Simulation summary

Au4Pb (I4/m)
functional: HSE06
remark: doubtful: it relaxed to a cell whose proportions differ from the given one's by over 8%
computed band gap: 0.00 eV

La2BiTe (Cmme), ε_biax = -0.75% in the (001) plane
functional: optB88-vdW
computed band gap: 0.00 eV

SrAg2IrF8 (P2/m), fixed BaAg2IrF8 cell
functional: LDA
computed band gap: 0.00 eV

Ta3TiC2Pb2 (P3m1), fixed Ta3TiC2Ge2 cell
functional: PBEsol
elastic stiffness coefficient c33: 496.6 GPa
elastic stiffness coefficient c44: 202.7 GPa
νH: 0.308
longitudinal wave velocity of the polycrystalline aggregate: 5.686 km/s
speed of sound (shear waves, polycrystal): 2.993 km/s
Debye temperature (elastic): 416.5 K